First-principles data

clean strained Si(001)-(2×1), ε_∥ = +3.0%, neutral Sb atom on Si's site, lateral cell area of 2.51 nm² | r2SCAN+rVV10 (remark: this method missed its lab check; a bare dimer is flat rather than buckled in some state; on this stretched face a flat dimer may be lower; the reference has a trapped carrier, so it depends on that one's depth) | E_seg, 9th → 2nd layer (negative if favorable): -0.45 eV | energy of the atom in the third layer between the dimer rows relative to the ninth layer: -0.35 eV | E(layer 4, between dimer rows) − E(layer 9): -0.30 eV | segregation energy from layer 9 to layer 4 (beneath a dimer row), negative if favorable: -0.30 eV | E_seg(9→6), negative = favourable: -0.13 eV